1. CrPd8 intermetallic in #139, spins alternating (101) planes: DFT (PBEsol) net moment 0.0 μB per atom
2. Nb2FeIr intermetallic in #123, on the lattice of Hf2FeIr: PBEsol+DMFT largest lasting moment of a d shell in the paramagnet 1.878 μB, largest instantaneous moment of a d shell 2.318 μB